Q: What does rVV10 give for Al2O11SiSn3 (P1, no. 1)?
A: The mean electron mass is 0.36 electron masses.

Q: What does DFT (LDA) give for AlGa2InO6 (P1, no. 1)?
A: The mean electron mass is 0.25 electron masses.